Simulation summary

compound & space group & theory & remark & calculated band-gap energy [eV] \\
\hline
Hf$_{5}$TiC$_{6}$ & C2/m & hybrid DFT (HSE06) & - & 0.0 \\
Cu$_{6}$As$_{4}$S$_{9}$ & P1 & hybrid DFT (HSE06) & - & 1.1 \\
Cs$_{2}$NbI$_{2}$Cl$_{4}$ & I4/mmm & hybrid DFT (HSE06) & - & 1.2 \\
BaLaNiNbO$_{6}$ & P1 & r²SCAN+U & - & 3.6 \\
double perovskite Ca$_{2}$MnReO$_{6}$ & - & hybrid DFT (HSE06) & - & 1.1 \\
CsLiNd$_{2}$Se$_{4}$ & Cmcm & hybrid DFT (HSE06) & 4f levels left out & 2.2 \\
C$_{20}$H$_{14}$F$_{4}$O$_{4}$ & P$\bar{1}$ & hybrid DFT (HSE06) & - & 3.4 \\
Rb$_{2}$FeTe$_{2}$ & Ibam & hybrid DFT (HSE06) & - & 2.2 \\
Mg$_{2}$InWO$_{6}$ & P1 & r²SCAN+U & - & 1.4 \\
Ba$_{2}$NiPtO$_{6}$ & Fm$\bar{3}$m & r²SCAN+U & - & 0.0 \\
K$_{5}$Ce$_{2}$(SO$_{4}$)$_{6}$·H$_{2}$O & Cc & hybrid DFT (HSE06) & - & 0.2 \\
Ni$_{2}$FeTi$_{3}$(PO$_{4}$)$_{6}$ & R3 & hybrid DFT (HSE06) & - & 0.9 \\
TlScP$_{2}$S$_{6}$ & Fdd2 & hybrid DFT (HSE06) & - & 3.3 \\
Ag$_{2}$PbMnBr$_{8}$ & P2/m & hybrid DFT (HSE06) & - & 0.0 \\
TiV$_{2}$ & P6$_{3}$/mmc & DFT (r2SCAN) & - & 0.0 \\
double perovskite Sr$_{2}$DyNbO$_{6}$ & - & hybrid DFT (HSE06) & 4f levels left out & 4.9 \\